Computed values

* gas-phase dissociative ionization e⁻ + SiMe(NHMe) → SiMe⁺ + NHMe + 2 e⁻: r2SCAN-D4//ωB97X-D3(BJ) (remark: not checked against measurements) thermochemical threshold energy at 0 K 11.25 eV